Computed values

formula & symmetry & system & method & remark & result \\
\hline
AlPSiS & P3m1 & sheet, 3 layers & HSE06+D3 & - & mean distance to the nearest neighbour 2.282 Å; height between the outermost atoms 20.42 Å; mean spacing of the layers 7.975 Å \\
CuGaPd$_{2}$Sc$_{4}$ & R-3m & neutral Pd$_{Sc}$ (8-fold site), 32-atom supercell & PBEsol & - & density of states within about 0.4 eV of the Fermi level 0.691 states/eV per atom \\
ordered In$_{1.5}$Ga$_{1.5}$Se$_{4}$ & R-3m & S$_{Se}$ (next to 2 Ga and 2 In), 1-in-16 replacement & r2SCAN & - & density of states within about 0.4 eV of the Fermi level 0.264 states/eV per atom \\
Ta5W3 & P4/mmm & (110) surface, 4.6 Å film & r2SCAN & - & mean distance to the nearest neighbour 2.620 Å; distance between the film's outermost nuclei 2.155 Å; shortest distance between two atoms 2.613 Å \\
BeBr$_{3}$Cs & C2/m & Te$_{Br}$ (5-fold site), 1-in-24 replacement & HSE06 & doubtful & largest spin moment on one atom 0.378 μB \\
B$_{2}$Ba$_{2}$O$_{6}$Sr & R-3m & Ga$_{B}$, 1-in-8 replacement & r2SCAN+D3(BJ) & - & calculated widest gap near the Fermi level 3.936 eV; calculated gap between filled and empty levels 3.936 eV \\
Co$_{3}$CsO$_{6}$(010) surface & C2/m & d$_{slab}$ = 8.4 Å & HSE06 & - & largest spin moment on one atom 2.271 μB \\
NiTe5 & P2/m & - & PBEsol+DMFT & - & largest lasting moment of a d shell in the paramagnet 0.085 μB; largest instantaneous moment of a d shell 1.011 μB; mass enhancement of the quasiparticles 1.085 \\
C$_{2}$Nb$_{4}$SnZn & P-6m2 & - & r2SCAN & - & density of states within about 0.4 eV of the Fermi level 0.480 states/eV per atom \\
Al$_{2}$As$_{5}$B$_{2}$Ga & R3m & - & PBEsol & - & volume 19.0 Å³/atom \\
Au$_{4}$Sc$_{5}$Zr & P4/mmm & - & mBEEF & doubtful: it includes the strain energy of another functional's geometry & formation energy -0.79 eV/atom \\
ordered CoNiGe$_{0.5}$Si$_{1.5}$(110) surface & Fmm2 & d$_{slab}$ = 8.8 Å & PBEsol & - & net magnetic moment 0.00 μB/atom \\
Co$_{2}$MoRh & P3m1 & - & PBEsol & - & formation energy 0.09 eV/atom \\
Au$_{4}$SnY(110) surface & P4/mmm & d$_{slab}$ = 10.3 Å & HSEsol & - & calculated band gap 0.00 eV \\
ordered Sn$_{0.5}$Ge$_{0.5}$Te(010) surface & Cm & d$_{slab}$ = 10.7 Å & PBEsol & - & mean distance to the nearest neighbour 2.810 Å; distance between the film's outermost nuclei 8.753 Å; shortest distance between two atoms 2.639 Å \\
GeSSe$_{3}$Zr & Cmc2$_{1}$ & 2D form, 2-layer slab & rev-vdW-DF2 & - & ionization energy 5.15 eV \\